When Heusler InAg2Li is calculated with PBEsol + Boltzmann transport with electron-phonon scattering (remark: the same calculation in r2SCAN missed its lab check), the phonon-limited resistivity at 295 K is 6.87 μΩ cm and the electron mean free path at 295 K, as ρλ over the phonon-limited resistivity is 13.6 nm.
We ran DFT (r2SCAN) on a Ga atom (bonded to 4 O; 3.47 Å from the defect) at an O vacancy holding one H (charge +1; as H on metal; the missing O was bonded to 2 Ga and 1 Zn; nearest metals Ga at 1.9 Å, Zn at 2.7 Å, Ga at 3.1 Å, Zn at 3.2 Å and Ga at 3.3 Å) in underdense amorphous InGaZnO4 of density 5.24 g/cm³ (remark: such values missed their lab check; a learned potential made the glass; the sign means little, as η is near 1) and found that its quadrupole coupling C_Q of ⁷¹Ga is -20.5 MHz and its field-gradient asymmetry η is 0.92.
When a free-standing (100)-oriented anatase TiO2 film (I41/amd, 8 cation layers thick) (2×1 supercell, 4 H2O adsorbed on each surface per 72 Å² cell) is calculated with r2SCAN+rVV10 (remark: the same calculation in HSE06 missed its lab check; sensitive to the arrangement of H; the k-mesh can miss a band edge), the ionisation energy (from the bulk band edge, mean of both faces) is 6.69 eV.
We ran transition-state theory on rev-vdW-DF2//r2SCAN+rVV10 on WF6 adsorbed on a full inhibitor layer of acetylacetone (enol) (bound by Hacac → C5H7O2* + ½ H2; 3.4 per nm²), less one molecule per cell, on bare TiN(100) (1.78 nm² cell, gas at 10 Pa) (remark: not checked against measurements; it binds more strongly between the inhibitors; its electronic state is in doubt; the adsorbed precursor is ionized, so this holds only at about one per cell; with estimated vibrations) and found that its log10 of the equilibrium fractional coverage by the intact molecule, ignoring reactions (400 °C) is -4.9.